First-principles data

r2SCAN meta-GGA predicts that Zr2FeCo intermetallic in P4/mmm has a number of 4d electrons per zirconium atom in filled states of 3.2, a centroid of the occupied Zr 4d PDOS (EF = 0) of -2.23 eV, a number of 3d electrons per iron atom in filled states of 6.9, a centroid of the occupied Fe 3d PDOS (EF = 0) of -1.57 eV, a number of 3d electrons per cobalt atom in filled states of 7.8 and a centroid of the occupied Co 3d PDOS (EF = 0) of -2.26 eV.
r2SCAN+rVV10 predicts that La4GaSbN in Cmcm has a number of 4p electrons per gallium atom in filled states of 2.3, a centroid of the occupied Ga 4p PDOS (EF = 0) of -1.09 eV, a number of 5s electrons per antimony atom in filled states of 1.5, a centroid of the occupied Sb 5s PDOS (EF = 0) of -9.36 eV, a number of 5p electrons per antimony atom in filled states of 3.7 and a centroid of the occupied Sb 5p PDOS (EF = 0) of -2.63 eV.